We ran HSE06 with spin-orbit coupling on monoclinic SiSeS [P2₁/c, #14] and found that its calculated band gap is 3.7 eV. When monoclinic ordered ZnGe₀.₅Si₀.₅N₂ [P2₁, #4] is calculated with r2SCANh, the formation energy is -0.7 eV/atom. When PbTi2SnO6 [Amm2] is calculated with r²SCAN, the bulk modulus is 75 GPa. We ran r²SCAN on V5SiC2 [I4/mcm] and found that its bulk modulus is 255 GPa. We ran r²SCAN on a cubic LiMg₃Rh₂(111) slab [Fd3̄m, #227] and found that its surface energy is 1.0 J/m2. We ran r2SCANh on cubic Sr₁₆Ge₁₅RuO₄₈ [Fm3̄m, #225] and found that its calculated band gap is 0.9 eV. We ran r²SCAN on a tetragonal ScMnPt₂(100) slab [I4/mmm, #139] and found that its work function is 4.1 eV. We ran r2SCAN+rVV10 on As2Te2S [C2/m] and found that its shear modulus is 20 GPa and its Young's modulus is 48 GPa. We ran r²SCAN on TaAu8 [I4/mmm] and found that its bulk modulus is 159 GPa. We ran r2SCAN+rVV10 on tetragonal AgCuCdSiSe₄ [I4̄, #82] and found that its calculated band gap is 1.0 eV. When cubic copper thiochromite (CuCr₂S₄) [Fd3̄m, #227] is calculated with r²SCAN, the density is 4.13 g/cm³, the energy above competing phases is -61 meV/atom, the cohesive energy is 4.13 eV/atom and the states at Fermi level is 0.28 per eV per atom. We ran r²SCAN on a neutral bismuth vacancy (VBi) in orthorhombic BiMg₂O₄ [Pmna, #53] (Bi-rich) and found that its formation energy is 3.4 eV. When cubic Hf₃Ni₃Sb₄ [I4̄3d, #220] is calculated with HSE06+D3, the volume is 18 Å³/atom. When the (102) surface of defect chalcopyrite CdIn2Te4 [I-4] is calculated with r2SCAN+rVV10, the surface energy is 0.5 J/m2. When LuAg2 [I4/mmm] is calculated with r2SCAN+rVV10, the formation energy is -0.3 eV/atom. When rhombohedral Ca₂Pt₃O₈ [R3̄m, #166] (gap: HSE06, wavelength: 589, thickness: 500) is calculated with r2SCAN with spin-orbit coupling, by independent particles and with the shift to HSE06's gap, at 589 nm, the refractive index at 589 nm, if that lies below the direct gap with spin-orbit coupling is 2.28 and the birefringence at 589 nm, if that lies below the direct gap with spin-orbit coupling is 0.237. We ran PBEsol on MnGa2 [P4/mmm] and found that its formation energy is -0.2 eV/atom. We ran r²SCAN on trigonal Bi₃AuSe₂ [P3̄m1, #164] and found that its formation energy is -0.2 eV/atom. We ran r²SCAN on orthorhombic Sr₂ZnAl [Amm2, #38] and found that its volume is 32 Å³/atom. When the (211) surface of Ga(NO2)(NO3)4 [I-4] is calculated with r2SCAN+rVV10 (remark: perhaps lowered by a distortion), the surface energy is 0.2 J/m2. When an orthorhombic CuHg₂AlTe₄(230) slab [Pmn2₁, #31] is calculated with r²SCAN, the surface energy is 0.2 J/m2. We ran r2SCAN+rVV10 on triclinic In₁₇ReSe₂₇ [P1, #1] and found that its largest atomic moment is 1.40 μB, its magnetisation is 0.00 T and its lead of parallel spins over the best other order is -3 meV per magnetic atom. We ran r²SCAN on orthorhombic Li₂CdGeO₄ [Pmn2₁, #31] and found that its density is 4.68 g/cm³, its energy above competing phases is -17 meV/atom and its cohesive energy is 4.35 eV/atom. When orthorhombic Y₃GeS₂ [Immm, #71] is calculated with r²SCAN, the shear modulus is 58 GPa and the Young's modulus is 142 GPa. When the (130) surface of Ta3GaN [Cmcm] is calculated with r²SCAN, the adsorption energy of whole H2 in r2SCAN is -0.43 eV. We ran r²SCAN on hexagonal LiIr [P6̄m2, #187] and found that its formation energy is -0.3 eV/atom. When a monoclinic ordered In₀.₁₂₅Ga₀.₈₇₅N(023) slab [Cm, #8] is calculated with r²SCAN, the surface energy is 1.8 J/m2. We ran r²SCAN on the (201) surface of La2Ni2In [P4/mbm] (no spin) and found that its surface energy is 0.9 J/m2. We ran r2SCAN+rVV10 on tetragonal Tl₄GeI₆ [P4/mnc, #128] and found that its volume is 37 Å³/atom. When the (114) surface of ScMn2B2 [I4/mmm] is calculated with r²SCAN, the work function is 4.0 eV. We ran r2SCAN+rVV10 on a triclinic PdTe₇Se₃₂(010) slab [P1, #1] (remark: perhaps lowered by a distortion) and found that its surface energy is 0.2 J/m2. We ran a learned potential (on structures that it relaxed and DFT didn't) on Sr3Mg4Si4 [Immm] (ion: N, by: interstitial, directions: 1) and found that its migration barrier for interstitial N along the easiest path, by a learned potential is 1.46 eV.